First-principles data

the iridium beryllium silicide Ir$_{2}$BeSi (space group P4/mmm) was studied in DFT-PBEsol, where its theoretical E$_{gap}$ equals 0.00 eV.

Within DFT-HSE06, oxyapatite (Ca$_{10}$O(PO$_{4}$)$_{6}$) is found to have a theoretical E$_{gap}$ of 4.42 eV.

Within DFT-HSE06, the potassium sodium rhodium fluoride KNa$_{11}$Rh$_{6}$F$_{36}$ (space group P1) is found to have a theoretical E$_{gap}$ of 2.19 eV.

Ag$_{6}$Re$_{2}$O$_{8}$TeSe (space group P2$_{1}$) was studied in HSEsol, where its theoretical E$_{gap}$ equals 1.87 eV.

Within DFT-r2SCAN, Lu$_{3}$GeC (space group Cmcm) is found to have a theoretical E$_{gap}$ of 0.00 eV.

Within DFT-HSE06, Hf$_{3}$Pt$_{2}$CuInGe$_{2}$ (space group P3m1) is found to have a theoretical E$_{gap}$ of 0.88 eV.

intermetallic Sc$_{5}$Ir$_{3}$ (space group P6$_{3}$/mcm) was studied in DFT-PBEsol, where its theoretical E$_{gap}$ equals 0.00 eV.

Within DFT-HSE06, ScSbO$_{4}$ (space group P$\bar{4}$2$_{1}$m) is found to have a theoretical E$_{gap}$ of 3.93 eV.